rev-vdW-DF2//r²SCAN+rVV10 gives the reaction Hf(OtBu)4 → C16H35HfO4* + H* (by C-H scission; Hf(OtBu)4 = tetrakis(tert-butoxo)hafnium) at a full inhibitor layer of acetic acid (bound by AcOH → C2H3O2* + ½ H2; 7.4 per nm²), less one molecule per cell, on bare W(110) (1.48 nm² cell) (remark: not checked against measurements; a higher saddle may lie on the way) a transition-state energy (relative to the separated reactants) of 2.97 eV, an activation barrier (from the adsorbed state) of 3.48 eV and a shift of the transition-state energy by the inhibitor (inhibited less uninhibited surface, each at its best site) of 5.19 eV.